Computed values

AlP(110) on top of RuSi(110) by r2SCAN+rVV10 with HSE06 band edges → valence band offset E_v(AlP) − E_v(RuSi) -1.27 eV, conduction band offset E_c(AlP) − E_c(RuSi) 0.302 eV
Pnnm RuP2(010) on F-43m SiC(110), fit 4 by r2SCAN+rVV10 with HSE06 band edges → valence band offset E_v(RuP2) − E_v(SiC) 0.551 eV, conduction band offset E_c(RuP2) − E_c(SiC) -0.626 eV